Computed values

1. TaBiP2O10 (space group Pm): DFT-PBE average of the 2 shortest interatomic distances from the P site 1.517 Å
2. Al2B3N4P (space group Cm): DFT-PBEsol average of the 2 shortest interatomic distances from the P site 1.897 Å